At the optB88-vdW//rev-vdW-DF2 level, CH<sub>3</sub>O adsorbed on Ru(0001) in the presence of 1.3 preadsorbed ethylbenzene molecules per nm² (1.59 nm² cell, PhEt: ethylbenzene) (remark: the same calculation in rev-vdW-DF2 missed its lab check on clean surfaces) shows a formation energy referenced to gas-phase CH<sub>4</sub>, H<sub>2</sub>O and H<sub>2</sub> of 0.42 eV.

At the rev-vdW-DF2 level, O-precovered Rh(111) (6.0 O per nm²) with adsorbed RhCl (in-plane cell area 1.01 nm²) (remark: this method missed its lab check on clean surfaces) shows a formation energy (reference species: Rh(s), HCl(g), H<sub>2</sub>(g)) of 0.36 eV and a change in adsorption energy relative to the clean surface (positive = weaker binding) of 0.13 eV.

At the rev-vdW-DF2 level, MoO(CH2CHCH2) adsorbed on Mo(111) (remark: this method missed its lab check) shows a ΔE<sub>f</sub> [Mo(s), CH<sub>4</sub>(g), H<sub>2</sub>O(g), H<sub>2</sub>(g) reference] of 0.04 eV.

At the optB88-vdW//rev-vdW-DF2 level, SiHOH on Si-terminated tetragonal MoSi<sub>2</sub>(112) (remark: the same calculation in rev-vdW-DF2 missed its lab check) shows a formation energy referenced to gas-phase H<sub>2</sub>O, SiH<sub>4</sub> and H<sub>2</sub> of -1.32 eV.

At the DD-PBE0 level, interstitial O in amorphous InGaZnO4 (cooled at 3 K/ps) (at a site where it rests at charge 0 as a peroxide ion, with O bonded to Ga at 1.98 Å, In at 2.39 Å, In at 2.48 Å, and O bonded to Zn at 2.09 Å, Zn at 2.12 Å, Ga at 2.13 Å, Fermi level at the conduction band minimum, against ½O2) (remark: a learned potential made the glass; not checked against measurements, and a related check on crystals missed; one site in one model; includes a lasting rearrangement of the glass) shows an E<sub>f</sub> (q = -2) of -1.43 eV.

At the r2SCAN+rVV10//rev-vdW-DF2 level, CHC(C)OH on Ir(211) (remark: the same calculation in rev-vdW-DF2 missed its lab check) shows a formation energy referenced to gas-phase CH<sub>4</sub>, H<sub>2</sub>O and H<sub>2</sub> of 2.58 eV.

At the r2SCAN+rVV10//rev-vdW-DF2 level, adsorbed SiClI<sub>2</sub> on the Ni-terminated (100) surface of δ-Ni<sub>2</sub>Si (axis convention b < a < c) (remark: the same calculation in rev-vdW-DF2 missed its lab check; a bond is so stretched that an adsorbate may be little more than its pieces; some starts fell apart, so it may be short-lived) shows an E<sub>form</sub> using HCl, SiH<sub>4</sub>, HI and H<sub>2</sub> gases as references of -5.08 eV.

According to r2SCAN+rVV10//rev-vdW-DF2, CCCCC* on Al/Sc-terminated Al<sub>3</sub>Sc(111) (remark: the same calculation in rev-vdW-DF2 missed its lab check) has a ΔE<sub>form</sub> (ref. CH<sub>4</sub>(g) and H<sub>2</sub>(g)) of 9.32 eV.

According to r²SCAN, V_O near the a-Al<sub>2</sub>O<sub>3</sub>/a-SiO<sub>2</sub> interface (d = 4.5 Å from interface 2 into a-SiO<sub>2</sub>, local coordination 2 × Si, E<sub>F</sub> = E<sub>V</sub> (a-Al<sub>2</sub>O<sub>3</sub>), μ ref. O<sub>2</sub> molecule) (remark: one site in one model; not converged with the cell's size; not checked against measurements) has an E<sub>f</sub> (q = +2) of 1.42 eV.

At the HISS level, O interstitial in amorphous In-Ga-Zn-O (In:Ga:Zn = 4:1:1) (at a site where it rests at charge 0 as a peroxide ion, with O bonded to In at 2.21 Å, In at 2.24 Å, and O bonded to In at 2.16 Å, In at 2.19 Å, In at 2.36 Å, Fermi level at the conduction band minimum, against ½O2) (remark: a learned potential made the glass; not checked against measurements, and a related check on crystals missed; one site in one model) shows an E<sub>f</sub> (q = 0) of 0.64 eV and an E<sub>f</sub> (q = -2) of -1.40 eV.

At the HISS level, a substitutional fluorine impurity (F_O) in amorphous In-Ga-Zn-O of composition In:Ga:Zn = 2:3:1 (for E<sub>F</sub> at the conduction band minimum and ½F<sub>2</sub> and ½O<sub>2</sub> reservoirs, at the oxygen site formerly bound to gallium at 1.87 and 2.04 Å and indium at 2.26 and 2.41 Å) (remark: a learned potential made the glass; not checked against measurements; one site in one model; may include the glass's own relaxation) shows an E<sub>f</sub> (q = +1) of -0.26 eV and an E<sub>f</sub> (q = -1) of 0.87 eV.

According to RPBE//rev-vdW-DF2, Mo(NH<sub>3</sub>)Cl<sub>4</sub> adsorbed on the Mo/N-terminated (001) surface of β-Mo<sub>2</sub>N (remark: the same calculation in rev-vdW-DF2 missed its lab check) has a ΔE<sub>f</sub> [Mo(s), HCl(g), NH<sub>3</sub>(g), H<sub>2</sub>(g) reference] of -5.17 eV.

According to DD-PBE0, Cl_i defect in amorphous Ga-Zn oxide, cation ratio Ga:Zn = 1:2 (for E<sub>F</sub> at the CB minimum and ½Cl<sub>2</sub> as the reservoir, at the position where Cl settles at charge -1 as chloride, with bond distances to Zn of 2.34, 2.39 and 2.55 Å) (remark: a learned potential made the glass; not checked against measurements; one site in one model) has an E<sub>f</sub> (q = -1) of -1.86 eV.

According to HSE, F interstitial in amorphous In-Ga-Zn-O (In:Ga:Zn = 5:1:3) (fluoride site at q = -1, bond lengths F–Zn 2.00 Å, F–In 2.24 and 2.57 Å, Fermi level at the CBM, relative to ½F<sub>2</sub>) (remark: a learned potential made the glass; not checked against measurements; one site in one model) has an E<sub>f</sub> (q = -1) of -2.44 eV.

At the optB88-vdW//rev-vdW-DF2 level, Ni(CH<sub>2</sub>CHCH<sub>2</sub>)(CH<sub>2</sub>CHCH)* on Ni/Si-terminated NiSi(111) (remark: the same calculation in rev-vdW-DF2 missed its lab check) shows a formation energy (reference species: Ni(s), CH<sub>4</sub>(g), H<sub>2</sub>(g)) of 3.95 eV.

According to HISS, a +2 charged peroxide defect (self-trapped holes) in amorphous indium gallium zinc oxide (In:Ga:Zn = 3:1:1) (on atoms within a few Å of an O site at the top of the valence band, originally bonded to Zn at 1.93 Å, In at 2.15 Å, In at 2.22 Å, In at 2.26 Å, Fermi level at the conduction band minimum, against the perfect film) (remark: a learned potential made the glass; not checked against measurements, and a related check on crystals missed; one site in one model) has an E<sub>f</sub> (q = +2) of 3.60 eV.

According to rev-vdW-DF2, CHC(CH)N adsorbed on Si-terminated CoSi2(111) precovered with 16.1 Si per nm² (1.12 nm² cell) (remark: this method missed its lab check on clean surfaces) has a formation energy referenced to gas-phase CH<sub>4</sub>, NH<sub>3</sub> and H<sub>2</sub> of 5.74 eV and a change in adsorption energy relative to the clean surface (positive = weaker binding) of 1.37 eV.

At the HSE06 (relaxed in HSE06) level, N on O's site in amorphous In-Ga-Zn oxide (In:Ga:Zn = 3:2:1) (at an O site originally bonded to Ga at 1.98 Å, Ga at 2.11 Å, In at 2.12 Å, In at 2.19 Å, Fermi level at the conduction band minimum, against ½N2 and ½O2) (remark: a learned potential made the glass; not checked against measurements, and a related check on crystals missed; one site in one model) shows an E<sub>f</sub> (q = +1) of 5.98 eV, an E<sub>f</sub> (q = 0) of 4.84 eV and an E<sub>f</sub> (q = -1) of 3.76 eV.